DFT results

At the PET-OMat-S (machine-learned potential) level, a neutral Ir-site vacancy in BaIr in R-3m (in the barium-rich limit, using a cell of 28 atoms) shows a formation energy of 0.58 eV.
According to HSE, a neutral Ti-site vacancy (site 2 of 4) in Ti6InBi in Amm2 (32-atom supercell, elemental reference states) (remark: doubtful: it includes the strain energy of another functional's geometry) has a formation energy of 1.34 eV.
According to GGA-PBEsol, a neutral H interstitial in BaPtBi in P-6m2 (24-atom cell, from the pure elements) has a formation energy of -0.23 eV.
According to MACE-MPA-0 (machine-learned potential), a neutral Ag interstitial in PdAg15 in P-6m2 (32-atom cell, Ag-rich) has a formation energy of 3.36 eV.